Computed values

We ran GGA-PBEsol on RbHS (space group Cmc2_1) (P = 3 GPa) and found that its relative enthalpy ΔH vs. the Cmcm polymorph is -11.81 meV per atom.